Calculated properties

[r2SCAN+U] Ba₂Co(BO₃)₂ (C2/m): cell volume per atom = 13 Å3/atom
[r2SCAN] Y₂ScSnC (P4/mmm) (remark: metallic, and in good metals electrons carry most of the heat): bulk-to-shear modulus ratio = 1.28, compressional wave velocity = 5.92 km/s, transverse wave speed c_T = 3.66 km/s, average sound velocity = 4.04 km/s, Debye temperature θ_D = 430 K, minimum lattice thermal conductivity = 0.94 W/(m K)
[r2SCAN] monoclinic double perovskite Sr₂SmNbO₆: magnitude of the Nb quadrupole coupling constant = 13.2 MHz, highest Nb NQR frequency = 2.10 MHz
[r2SCAN] AuGe2 (Pnnm): E_f = 0.1 eV per atom
[r2SCAN] SrAg₂ZnF₈ (P-1): effective mass of holes in a direction inclined at 5° to [1−10] = 4.6 m_e, effective mass of holes in a direction inclined at 21° to [110] = 12 m_e, effective hole mass along a direction tilted 14° from the c axis = 30 m_e
[r2SCAN] ScHfGe₄ (Amm2): ε′(633 nm) = -2.1, imaginary permittivity ε″ at 633 nm = 23
[r2SCAN] Mg₄RhIn₃ (P4/mmm): cell volume per atom = 20 Å3/atom
[r2SCAN] Mg3Pd2Pt2 (C2/m): reflectivity at 450 nm = 51 %, reflectivity at 550 nm = 56 %, reflectivity at 633 nm = 60 %, reflectivity at 650 nm = 61 %
[r2SCAN] La₅CoGa₂ (Pbam): avg. Bader charge (La) = 1.01 e, avg. Bader charge (Co) = -1.72 e, avg. Bader charge (Ga) = -1.66 e
[r2SCAN] ZrPd6Pt (P4/mmm): mean interband ε″ (800–2500 nm) = 41
[r2SCAN+rVV10] C₈H₁₆HgMnN₁₂S₈ (I-4): ⟨V_Bader⟩(Hg) = 21.4 Å³, ⟨V_Bader⟩(Mn) = 12.0 Å³, ⟨V_Bader⟩(C) = 8.7 Å³, ⟨V_Bader⟩(N) = 17.3 Å³, ⟨V_Bader⟩(H) = 3.2 Å³, ⟨V_Bader⟩(S) = 29.5 Å³
[r2SCAN] Ba₂Pt₂In₃ (C2/m): principal component of the electric field gradient at the barium site = -16.6 ×10²¹ V/m², η_Q(Ba) = 0.50, magnitude of the Ba quadrupole coupling constant = 94.5 MHz, highest Ba NQR frequency = 49.2 MHz
[r2SCAN+rVV10] ordered Hg₀.₅Cd₀.₅Te (P-4m2): modulus of elasticity in shear = 13.4 GPa, E = 36.5 GPa, Poisson ratio = 0.36, crystallographic density D_x = 6.80 g/cm^3, bulk modulus −V(∂P/∂V) = 42.9 GPa, universal elastic anisotropy index = 1.2
[r2SCAN] NiSbTe (Pmn21): per-atom electron population of the occupied Te(5s) states = 1.9, normalized first moment of the occupied Te 5s projected density of states about E_F = -12.04 eV, per-atom electron population of the occupied Te(5p) states = 4.2, normalized first moment of the occupied Te 5p projected density of states about E_F = -3.88 eV
[r2SCAN] CrPd₅Te (P4/mmm) (remark: metallic, and in good metals electrons carry most of the heat): bulk-to-shear modulus ratio = 3.05, compressional wave velocity = 4.52 km/s, transverse wave speed c_T = 2.16 km/s, average sound velocity = 2.43 km/s, Debye temperature θ_D = 282 K, minimum lattice thermal conductivity = 0.75 W/(m K)
[r2SCAN] InIrO₄ (P2₁/c): per-atom electron population of the occupied In(5s) states = 0.6, normalized first moment of the occupied In 5s projected density of states about E_F = -5.63 eV, per-atom electron population of the occupied In(5p) states = 0.6, normalized first moment of the occupied In 5p projected density of states about E_F = -4.46 eV, per-atom electron population of the occupied Ir(5d) states = 6.4, normalized first moment of the occupied Ir 5d projected density of states about E_F = -4.17 eV
[r2SCAN] MgIrSn (P4/nmm): Fermi-level DOS including spin-orbit effects = 0.40 per eV per atom
[r2SCAN+U+rVV10] HgVSbI₆ (P312): E_f = -0.4 eV per atom
[r2SCAN] Sr4AgSn3 (Pmm2): C44 = 15.5 GPa, C55 = 19.9 GPa, C66 = 25.7 GPa
[r2SCAN+U+rVV10] Rb2NiI5 (I4mm): abs(m_spin) on Ni (SOC) = 1.31 μB, total spin mag. moment incl. SO coupling = 1.07 μB per formula unit
[r2SCAN+rVV10] C₁₄H₁₂O₈S₄ (P-1): C45 = 3.5 GPa, C46 = -3.7 GPa, C56 = -3.4 GPa
[r2SCAN] Y₆Pd₂Al (Immm): bare conduction-electron plasma energy E_p = 1.58 eV, smallest eigenvalue of the unscreened plasma frequency tensor = 1.39 eV, lowest plasmon energy = 12.08 eV, plasmonic figure of merit −ε′/ε″ at 633 nm = 0.20, fraction of incident sunlight absorbed by an opaque specimen = 42 %, T_lum (film thickness 10 nm) = 28 %
[r2SCAN] Ca6PdIn5 (Immm): shortest Ca–Pd distance = 3.12 Å, shortest Ca–In distance = 3.22 Å
[r2SCAN] Ta₃Mo₂Fe (P4/mmm): unscreened plasma frequency = 4.57 eV, square root of the mean-square Fermi velocity = 4.84 ×10⁵ m/s, ρλ = 12.4 ×10⁻¹⁶ Ω m², lowest plasma frequency ω_p = 3.23 eV, highest plasma frequency ω_p in any direction = 5.11 eV, resistivity scaling figure of merit ρλ for the best axis = 10.0 ×10⁻¹⁶ Ω m²
[r2SCAN] Li₂NbO₃ (Immm): bare conduction-electron plasma energy E_p = 3.83 eV, smallest eigenvalue of the unscreened plasma frequency tensor = 1.00 eV, lowest plasmon energy = 2.59 eV, above-plasmon transparency window width = 1.98 eV, fraction of incident sunlight absorbed by an opaque specimen = 57 %, T_lum (film thickness 10 nm) = 98 %
[r2SCAN] Sc6As3P2Se (C2/m): ρλ along the worst axis = 39.2 ×10⁻¹⁶ Ω m²
[r2SCAN+rVV10 shifted to the HSE06 gap] Fr₂TlGaCl₆ (Fm-3m): refractive index in the long-wavelength limit = 1.87, electronic part of the relative permittivity (ε_el) = 3.50, index of refraction at 589 nm = 1.93, Abbe number = 20, lowest photon energy with direct absorption coefficient α_dir ≥ 1 μm⁻¹ = 4.02 eV, calculated offset of the absorption onset above the band gap = 0.73 eV
[HSE06] NaNpPo₂ (R-3m): calculated band gap = 0.9 eV
[r2SCAN] Sr₂Pt₄ZnSi₃ (P-4m2): cell volume per atom = 19 Å3/atom
[r2SCAN+rVV10] Na₄EuSi₂Se₆ (C2), 151Eu Mössbauer spectroscopy: Eu Mössbauer isomer shift with respect to EuF₃ = -12.1 mm/s, electric quadrupole interaction parameter eQV_zz for europium = -3.71 mm/s, principal component of the electric field gradient at the europium site = -2.95 ×10²¹ V/m², η_Q(Eu) = 0.08
[r2SCAN] Mg₄Ni₂Sn₅ (P2/m): interband contribution to ε_2 at 3 eV = 12, interband contribution to ε_2 at 5 eV = 4.3
[r2SCAN+U] NaDyNiWO₆ (P2₁): C46 = -0.5 GPa